Simulation summary

With SevenNet-0 (machine-learned potential), we obtain for Fe2RuNi (R-3m) an elastic stiffness c44 of 12.95 GPa and a Poisson's ratio νH in the Hill approximation of 0.389. Calculations on a sheet of GaBiTe3 (on the lattice of BiSbTe3) with GGA-PBEsol (remark: doubtful) yield an ionization potential (IP) of 4.51 eV. With HSE, we obtain for SnMnSe3 (R3) (+1% uniaxial strain along [0001]) a largest local spin magnetic moment μ_spin of 4.400 μB. With GFN1-xTB (tight binding), we obtain for inverse spinel magnesium gallium oxide (Imma) (+2.25% uniaxial strain along [001]) an average volume per atom of 10.7 Å^3/atom. With GGA-PBE, we obtain for Ni3CoSi8 (Cmmm) (+3% biaxial strain in the (001) plane) a density of states within about 0.4 eV of the Fermi energy of 0.257 states/eV per atom, an E_strain of 19.74 meV per atom and a mean biaxial stress (tension positive) of 7.452 GPa. Calculations on YSc2AlN4 (C2) (+0.75% biaxial strain in the (100) plane) with PET-MAD-S 1.6 (machine-learned potential) yield an E_strain of 1.866 meV per atom and a mean biaxial stress (tension positive) of 3.347 GPa. With rigid-ion Morse (force field), we obtain for Zr2TiO6 (Immm) (at 6 GPa) (remark: without LO-TO splitting) a top zone-centre optical mode of 884 cm⁻¹. Calculations on ordered Mg0.875Zn0.125Se (Cmmm) with HSE03 yield a calculated energy band gap of 1.70 eV.